Calculated properties

Task: estimate the ωB97M(2) with measured sublimation enthalpies result for the reaction WOCl4(g) + 2 Zn(C2H5)2(g) → W(s) + 2 ZnCl2(g) + 3/2 C2H4(g) + 2 C2H6(g) + CO(g) + H2(g) (remark: the same calculation in ωB97M-V missed its lab check).
Answer: reaction enthalpy at 298 K -1.06 eV

Q: What does CCSD(T) with measured sublimation enthalpies give for the reaction Ru(EtCp)2(g) + 31/3 O3(g) → Ru(s) + 14 CO2(g) + 6 H2(g) + 3 H2O(g)?
A: The reaction enthalpy at 298 K is -81.31 eV.

Q: What does ωB97M-V with measured sublimation enthalpies and rev-vdW-DF2's formation energy of the solid give for the reaction 3/2 ScCp2Cl(g) + SiH4(g) → ScSi(s) + 1/2 ScCl3(g) + 3 CpH(g) + 1/2 H2(g) (remark: this method missed its lab check)?
A: The reaction enthalpy at 298 K is 2.60 eV.